Within rev-vdW-DF2, the reaction Ru(tmm)(CO)2* → Ru(CO)2* + tmm* on Ru(0001) precovered with 9.8 O per nm² (1.02 nm² cell, tmm: trimethylenemethane) (remark: the layer rearranges into a higher form than its reference, and a lower one may exist; the barrier may be too low, as DFT didn't follow the whole path; DFT didn't follow the whole path) is found to have a transition-state Ru–C bond length for the bond being broken of 2.81 Å, an imaginary frequency of the transition state (magnitude, rigid slab) of 55 cm^-1, a net Bader charge on the adsorbate in the activated complex of -0.31 e and a ΔE_ZPE‡ for the forward reaction of -0.05 eV.